| Compound | Space group | Case | Method | Result |
|---|---|---|---|---|
| Th2COTe | P3m1, trigonal | - | r²SCAN+rVV10 | bulk modulus 106 GPa |
| CuLa2SiN4 | P-1, triclinic | spin polarization neglected | r²SCAN | volume 14.9 Å³ per atom |
| Bi2CaO4 | C2/m, monoclinic | - | r²SCAN+rVV10 | bulk modulus 56 GPa |
| ThC(131) slab | C2/m, monoclinic | - | r²SCAN | surface energy 0.99 J/m² |